Simulation summary

rev-vdW-DF2 gives Cl-doped stepped Mo(321) (one dopant atom on the Mo site 4.0 Å below the surface) a height of Cl above the clean surface's top atoms of -3.82 Å, a displacement of Cl from the lattice site of 0.43 Å, a distance from Cl to the nearest Mo of 2.42 Å, a Bader charge of Cl of -0.74 e and a largest displacement of a host atom of 0.09 Å.
transition-state theory on optB88-vdW//r2SCAN+rVV10 gives the reaction [C4H7O]* + HfCp2Me2 → Me* + [C4H7O]Hf(C5H5)2Me* (HfCp2Me2 = bis(cyclopentadienyl)dimethylhafnium) at a full inhibitor layer of butanal (bound by butanal → C4H7O* + ½ H2; 4.0 per nm²), less one molecule per cell, on clean (110) surface of tungsten (1.48 nm² periodic slab, gas held at 10 Pa) (remark: not checked against measurements; with estimated vibrations) a log10 of the rate constant of the reaction from the adsorbed state in s⁻¹ (250 °C) of 1.5.
PBEsol predicts that the band of the antisymmetric N-H stretch of weakly hydrogen-bonded NH2 bonded to Si (mixed with the symmetric N-H stretch of hydrogen-bonded NH2 bonded to Si; one mode per cell) on amorphous Si3N4 with 4.3 NH2 and 4.3 NH per nm² (1.2 nm² cell) (remark: not checked against measurements; one small patch, and a learned potential made the glass; rough, from few k-points) has an infrared intensity (per cell, summed over both in-plane directions) of 57 km/mol.
HSE06-D3(BJ)//r2SCAN+rVV10 predicts that bis(ethylbenzene)molybdenum adsorbed on a full inhibitor layer of bis(dimethylamino)dimethylsilane (bound by SiMe2(NMe2)2 + H* → SiC4H12N* + C2H7N; 2.1 per nm²) on a-SiO₂ with a surface OH coverage of 4.1 per nm² (1.45 nm² of surface per supercell) (remark: not checked against measurements; one patch of a glass that a learned potential made; the slab has a lower form) has a molecular adsorption energy (negative if bound) of -0.76 eV.
scalar-relativistic ωB97M-V predicts that an isolated pair of neutral Li and Br atoms (lowest electronic state found, head-on collision, by centre-of-mass energy) (remark: not checked against measurements) has a distance of closest approach (at 1000 eV) of 0.2849 Å and a distance of closest approach (at 3000 eV) of 0.1678 Å.
r2SCAN predicts that an O atom (bonded to 1 In, 2 Ga and 1 Zn; to 1 In and 2 Ga without the defect; 3.92 Å from the defect) at an O vacancy holding one H (charge +1; as H on metal; the missing O was bonded to 1 In and 3 Zn; nearest metals Zn at 1.9 Å, Zn at 1.9 Å, Zn at 2.3 Å, In at 2.4 Å and Ga at 3.6 Å) in a-InGaZnO₄ obtained at a quenching rate of 270 K ps⁻¹ (remark: not checked against measurements; a learned potential made the glass; without the cell's charged background, about 0.2 eV higher per unit of positive charge; with the core hole its sign may differ) has an initial-state O 1s binding-energy shift (relative to its element's mean in the defect-free film) of 0.45 eV and an initial-state O 1s binding-energy shift (relative to the same atom without the defect) of 0.13 eV.
r2SCAN ΔSCF gives an O atom (bonded to 1 Ti at 1.83 Å and 2 Hf at 2.07 to 2.10 Å; 2.8 Å from the defect's centre; 1.8 Å into the amorphous HfO2 from the electrode's outer plane) at interstitial O (1.8 Å into the amorphous HfO2 from the electrode's outer plane) in a stack of TiN(001)/amorphous HfO₂/TiN(001) with an excess of 5.2 O atoms nm⁻² (remark: atoms' shifts narrowly missed their lab check; one small model of the interface; the stack has a lower, rebuilt form; includes a wider rearrangement of the stack; atoms move off their sites) a core-level O 1s binding-energy shift (relative to the same atom without the defect) of -0.23 eV.
scalar-relativistic r2SCAN gives an isolated B⁰–La⁰ atom pair (lowest state found, a positive value means La is the positive end of the dipole) a dipole moment (1.6 Å apart) of 6.46 D, a dipole moment (1.8 Å apart) of 6.65 D and a dipole moment (2 Å apart) of 6.17 D.
harmonic transition-state theory on optB88-vdW//rev-vdW-DF2 predicts that the reaction cyclo[C(C(C)(CH))CHCHC(CH2)CHCH]* + O* → cyclo[C(C(C)2)CHCHC(CH2)CHCH]* + OH* on Ru(0001) (remark: the same calculation in rev-vdW-DF2 missed its lab check on barriers) has a log10 of the forward rate constant in s⁻¹ (200 °C, per site at unit coverages) of -2.7, a log10 of the forward rate constant in s⁻¹ (300 °C, per site at unit coverages) of 0.1, a log10 of the forward rate constant in s⁻¹ (400 °C, per site at unit coverages) of 2.1 and a log10 of the backward rate constant in s⁻¹ (300 °C, per site at unit coverages) of 5.3.
r2SCAN gives substitutional germanium on the rhodium site (GeRh) in RhSi [Pnma, No. 62] a relaxation volume (192-site supercell) of 5.5 Å³, a distance from the defect atom to the nearest Si atom of 2.53 Å, a displacement of the Ge defect atom from the center of its site of 0.16 Å and a Bader charge of the Ge defect atom of 0.05 e.
ωB97M-V//PBE0-D3(BJ) predicts that the gas-phase reaction ReCp(CO)2(PF3) → ReCp(CO)2 + PF3 (remark: not checked against measurements) has a bond dissociation enthalpy at 298 K of 278.3 kJ/mol, a Gibbs energy of reaction at 298 K and 1 bar of 228 kJ/mol, a Gibbs energy of reaction at 500 K and 1 bar of 191 kJ/mol and a Gibbs energy of reaction at 700 K and 1 bar of 155 kJ/mol.
CCSD(T)//ωB97X-D3(BJ) gives the EI fragmentation LuCl + e⁻ → Cl⁺ + Lu + 2e⁻ in the gas phase (remark: not checked against measurements; includes a large, rough spin-orbit shift; an atom's spin-orbit lowering may be too small) a thermochemical threshold energy at 0 K of 18.55 eV.
transition-state theory on optB88-vdW//r2SCAN+rVV10 predicts that the reaction [C6H4N3]* + Ru(tmm)(CO)3 → [C6H4N3]Ru(tmm)(CO)2* + CO (Ru(tmm)(CO)3 = tricarbonyl(trimethylenemethane)ruthenium) at a full inhibitor layer of benzotriazole (bound by benzotriazole → C6H4N3* + ½ H2; 4.7 per nm²), less one molecule per cell, on clean (111) surface of copper (1.48 nm² periodic slab, gas held at 10 Pa) (remark: not checked against measurements; with estimated vibrations) has a Arrhenius activation energy of the reaction from the adsorbed state (250 °C) of 2.28 eV, a log10 of the rate constant of the reaction from the adsorbed state in s⁻¹ (250 °C) of -9.0, a log10 of the reverse rate constant in s⁻¹ (250 °C) of 3.1, a Arrhenius activation energy of desorption of the gaseous product (250 °C) of 0.71 eV, a log10 of the rate constant of desorption of the gaseous product in s⁻¹ (250 °C) of 7.2 and a log10 of the reaction probability per collision (250 °C) of -20.5.
harmonic transition-state theory on r2SCAN+rVV10//rev-vdW-DF2 predicts that the reaction Ti(CH3)Cp2* → Ti(CH3)(Cp)* + (Cp)* on Si-terminated C54-TiSi2(111) (remark: the same calculation in rev-vdW-DF2 missed its lab check on barriers; the surface itself rearranges; a much lower path may exist; DFT didn't follow the whole path) has a log10 of the backward rate constant in s⁻¹ (300 °C, per site at unit coverages) of 3.3.
HSE06 gives the sodium interstitial (Naᵢ) in tetragonal TiPbO₃ [P4mm, No. 99] (remark: a lower state may be missing; this method missed its lab check) a highest stable charge of 1 e and a lowest stable charge of 0.00 e.
LAK + Boltzmann transport with a constant relaxation time gives TaBe3 [R-3m] (r2SCAN structure) (remark: the same calculation in r2SCAN missed its lab check on Hall coefficients for a constant mean free path; the mean Hall coefficient's sign depends on the scattering that is assumed) an ordinary weak-field Hall coefficient at 295 K (negative if electron-like) (field along a) of 3.88 ×10⁻¹⁰ m³/C, an ordinary weak-field Hall coefficient at 295 K (negative if electron-like) (field along c) of -1.19 ×10⁻¹⁰ m³/C and an ordinary weak-field Hall coefficient at 295 K (negative if electron-like) (averaged over directions) of 2.19 ×10⁻¹⁰ m³/C.
CCSD(T)//PBE0-D3(BJ) predicts that the gas-phase reaction SiH3OC(CF3)(CHC(CF3)(O)) → SiH2OC(CF3)(CHC(CF3)(O)) + H has a reaction enthalpy at 298 K of 168.7 kJ/mol.
HSE06 on r2SCAN+rVV10 geometries gives vacancy-compensated Lu-doped Hf₀.₅Zr₀.₅O₂ (monoclinic, P21/c) with 6.25% Lu on cation sites and 1.56% vacancies on O sites (on a (001) polar-phase template at 0% epitaxial strain, in its own energetically favored orientation, one Hf₁₅Zr₁₅Lu₂O₆₃ quasirandom configuration) (remark: not checked against measurements) a calculated band gap (counting any defect levels) of 5.02 eV.
r2SCAN predicts that alpha′-InAg₃ [Pm3̄m, No. 221] (remark: not checked against measurements) has a Fermi surface area summed over both spins of 33.5 Å⁻², a mean Fermi velocity of 13.7 ×10⁵ m/s and a density of states at the Fermi level of 0.289 states/(eV atom).
LDA gives Mg-doped tetragonal (P42/nmc) ZrO₂ with Mg on 3.12% of cation sites and compensating vacancies on 1.56% of O sites (on a (111) polar-phase template at +3% epitaxial strain, in its own energetically favored orientation, one Zr₃₁MgO₆₃ quasirandom configuration) (remark: not checked against measurements; the tetragonal cell is distorted, and is tetragonal only on average) a shortest edge of the pseudocubic cell of 5.074 Å, a middle edge of the pseudocubic cell of 5.094 Å and a longest edge of the pseudocubic cell of 5.185 Å.
RPBE//rev-vdW-DF2 predicts that H atom transfer from adsorbed SiH₃I to the Si-terminated CoSi₂(111) surface, leaving SiH₂I* (remark: the saddle is mainly another motion than the bond's breaking; the reactant is unbound in this method, so this means little) has an activation barrier from the adsorbed reactant of 0.38 eV.
ωB97M-V//r2SCAN+rVV10 gives SiH3(NMe2) adsorbed on chlorinated monoclinic HfO2(-111), with 2.3 terminal Cl and 6.9 bridging Cl per nm² (molecular adsorbate, areal density 0.76 nm⁻²) (remark: not checked against measurements) an adsorption energy (negative if bound) of -0.51 eV.
optB86b-vdW on r2SCAN geometries gives vacancy-mediated tungsten diffusion in V₂N [P3̄1m, No. 162] (on the V sublattice, in a pair with one V vacancy) (remark: not checked against measurements) a solute-vacancy binding energy (positive if they attract) of 0.27 eV.
scalar-relativistic r2SCAN predicts that an isolated pair of neutral Tc and Ba atoms (lowest electronic state found, positive if the Ba end is positive) has a dipole moment (0.35 Å apart) of -4.61 D, a dipole moment (0.4 Å apart) of -4.30 D, a dipole moment (0.45 Å apart) of -4.12 D, a dipole moment (0.5 Å apart) of -3.02 D, a dipole moment (0.6 Å apart) of -0.22 D and a dipole moment (0.7 Å apart) of 0.36 D.